Computed values

With PET-OMat-S (machine-learned potential), we obtain for ZrTiFe2Ir2Ga2 (I-4) a bulk modulus K of 206 GPa.
With MACE-MPA-0 (machine-learned potential), we obtain for double perovskite barium manganese tungstate (Fm-3m) (remark: not the ground state) a lowest q = 0 optical phonon frequency ν_opt (minus sign if imaginary) of 53.59 cm^-1.
Calculations on La2MnO4 (I4/mmm) with DFT (PBEsol) yield a ρ_calc of 7.123 g cm⁻³, an avg. NN distance r_NN of 2.131 Å, a unit-cell edge length a of 3.779 Å, a cell parameter along the c axis of 12.96 Å and an average distance from the Mn site to its 4 nearest neighbors of 1.889 Å.
Calculations on Nb2TiO6 (C2/c) with DFT (r2SCAN) yield a ρ_calc of 5.536 g cm⁻³, an avg. NN distance r_NN of 1.999 Å, a unit-cell edge length a of 15.51 Å, a lattice constant b of 5.060 Å, a cell parameter along the c axis of 5.278 Å and an angle between the a and c axes of the conventional cell of 107.3 degrees.
With optPBE-vdW, we obtain for NiNb2Se6 (C2/m) (remark: doubtful: it includes the strain energy of another functional's geometry) an E_form of -0.7 eV atom⁻¹.
Calculations on Zr4SnS10 (C2/m) with r2SCAN+D3(BJ) yield a conduction-band effective mass of 0.64 m_e.
Calculations on a two-dimensional (2D) nanosheet of GeBiSbSe4 with sX-LDA yield a calculated lowest direct band-gap energy E_dir of 0.514 eV.
With PET-MAD-S 1.6 (machine-learned potential), we obtain for SbInF6 (R-3) a bulk modulus K of 15 GPa.